With DFT-r2SCAN, we obtain for a (10-10) film of Ca3RhIn3Ge2 (about 13 Å thick (on the ordered crystal's own axes), with Y for the outermost Ca) a work function of 3.39 eV. With HSE06+D3(BJ), we obtain for an isolated sheet of rhombohedral Hf₂S₃Se₃Ta (No. 146) (2-layer-thick film) (remark: doubtful) a work function of 4.94 eV. With DFT-r2SCAN, we obtain for the (10-11) surface of Zr3O2 (R-3c) (11.5 Å film) a work function of 2.92 eV. With DFT-HSE06, we obtain for the (1 0 0) facet of tetragonal Ca-Y compound Ca₃Y (No. 129) (9.4 Å thick) a work function of 2.80 eV. With DFT-r2SCAN, we obtain for the (0 0 1) facet of oP10-chromium tetraboride (8.5 Å thick) a work function of 4.74 eV. With DFT-r2SCAN, we obtain for the (0 0 1) facet of triclinic Ag-In-Sn compound Ag₅In₂Sn₂ (No. 2) (11.2 Å thick) a work function of 4.04 eV. Calculations on the (110) surface of MgW4Ir5 (P4/mmm) (3.9 Å film) with r²SCAN+D3(BJ) yield a work function of 4.64 eV. Calculations on a sheet of Hf2STe3 (C2/m) (2 layers) with DFT (LDA) yield a work function of 5.03 eV. With MS1, we obtain for the (0 0 1) facet of orthorhombic Nb-Pt-Au compound NbPtAu (No. 63) (4.6 Å thick) a work function of 4.78 eV. With DFT-r2SCAN, we obtain for the (10-10) facet of hexagonal yttrium manganese aluminum silicide Y₃MnAl₃Si₂ (No. 189) (11.8 Å thick) (remark: not the ground state) a work function of 2.96 eV. Calculations on a (100)-oriented slab of Ca-La-Pd compound CaLa₂Pd (with a thickness of about 11 Å, orientation given in the ordered crystal's own axes) with DFT-PBEsol yield a work function of 2.80 eV. Calculations on the (0 0 1) facet of monoclinic CTe₂Y₄ (No. 12) (14.6 Å thick) with DFT-r2SCAN yield a work function of 2.73 eV. Calculations on the (0 0 1) facet of monoclinic Pd-Ag-Zn compound Pd₃AgZn (No. 12) (7.0 Å thick) with DFT-r2SCAN yield a work function of 4.44 eV. Calculations on the (1 0 0) facet of orthorhombic calcium magnesium germanide CaMgGe (No. 62) (14.8 Å thick) with DFT (LDA) (remark: doubtful) yield a work function of 1.63 eV. With rev-vdW-DF2, we obtain for a (100) film of Mg4PdAl (about 10 Å thick, with Cd for the outermost Mg) a work function of 4.28 eV. Calculations on Br-site Te (TeBr) in a sheet of LuOBr (lutetium oxide bromide) (12.5% Te doping) with WC (remark: doubtful) yield a work function of 5.78 eV. Calculations on the (0 1 0) facet of orthorhombic erbium nickel carbide ErNiC₂ (No. 38) (4.5 Å thick) with DFT-PBEsol yield a work function of 3.74 eV. With HISS+SOC, we obtain for the (1 1 0) facet of cubic V-Ru-Rh-Zn compound VRuRhZn (No. 216) (6.3 Å thick) a work function of 4.55 eV. With DFT (LDA), we obtain for the (0 0 1) facet of tetragonal neptunium sulfide NpS₂ (No. 129) (14.9 Å thick) a work function of 4.69 eV. With r²SCAN+SOC, we obtain for the (1 0 0) facet of orthorhombic lanthanum palladium gallium silicide LaPdGa₂Si (No. 44) (8.4 Å thick) a work function of 3.98 eV. Calculations on a (0001) film of Mg2CuAl (about 13 Å thick (on the ordered crystal's own axes), with Ca for the outermost Mg) with HLE17 yield a work function of 2.68 eV. Calculations on a sheet of WSnS4 (Cm) (1 layer) with r²SCAN+rVV10 yield a work function of 6.07 eV. With DFT-r2SCAN, we obtain for S-site Br (BrS) (site 1 of 2) in a sheet of S₅TeZr₃ (1 of 20 replaced) (remark: doubtful) a work function of 4.96 eV. With DFT-r2SCAN, we obtain for the (1 1 0) facet of tetragonal Ni-Cu compound Ni₈Cu (No. 139) (5.2 Å thick) a work function of 4.91 eV. Calculations on the (11-20) facet of trigonal Li₂Nb₂SSe₃ (No. 156) (3.4 Å thick) with DFT-r2SCAN (remark: doubtful) yield a work function of 4.78 eV. Calculations on the (1 0 1) facet of tetragonal Ti-Ru-Al compound Ti₄Ru₅Al (No. 123) (8.9 Å thick) with DFT-HSE06 yield a work function of 3.49 eV. With r²SCAN+rVV10, we obtain for the (1 0 0) facet of tetragonal Rh-Ni-Cu compound RhNi₄Cu₄ (No. 139) (7.6 Å thick) a work function of 4.41 eV. Calculations on a (001) film of Ca2PtAs2 (about 10 Å thick (on the ordered crystal's own axes), with Bi for the outermost As) with DFT-HSE06 yield a work function of 4.73 eV. Calculations on the (1 0 0) facet of tetragonal Ti-Co-Cu compound Ti₂Co₂Cu (No. 127) (10.0 Å thick) with DFT-r2SCAN yield a work function of 3.93 eV. Calculations on the (1 0 0) facet of tetragonal Nb-Fe-Ni compound NbFeNi₂ (No. 139) (5.4 Å thick) with DFT-r2SCAN yield a work function of 4.36 eV. Calculations on the (1 0 0) facet of monoclinic Ir-Rh-Co compound IrRh₂Co₄ (No. 12) (12.7 Å thick) with DFT-HSE06 (remark: doubtful) yield a work function of 4.38 eV. With DFT-HSE06, we obtain for the (0 1 0) facet of monoclinic Y-Rh-Sn compound Y₂RhSn (No. 11) (7.7 Å thick) a work function of 3.33 eV.